Computed values

Formula & Case & Functional & Remark & Bond-averaged H–Rh ICOHP for added H with 3-fold Rh coordination in an fcc hollow [eV] & Mean ICOBI bond order of the H–Rh bonds of an fcc-site H adatom bonded to 3 Rh \\
\hline
Rh(111) + 16.1 H/nm² (adsorbed on the bare surface) & 0.75 nm² cell & r2SCAN+rVV10 & from a provisional projection; r2SCAN+rVV10's magnetism here may be an artefact & -1.63 & 0.24 \\